First-principles data

Calculations on AgZnScSe₃ (#160) with a switching path (energies and Berry phases in r²SCAN) yield an intrinsic coercive electric field Ec of 104.9 MV/cm.
With a switching path (energies and Berry phases in r²SCAN+rVV10), we obtain for NbI2Cl3 (P21) an intrinsic coercive electric field Ec of 28.9 MV/cm.
Calculations on orthorhombic perovskite KCdF₃ with a symmetry test for polarity (on r²SCAN's structure) yield an intrinsic coercive electric field Ec of 0.0 MV/cm.
Calculations on SrCa₂C₃S (#4) with a switching path yield an intrinsic coercive electric field Ec of 20.7 MV/cm.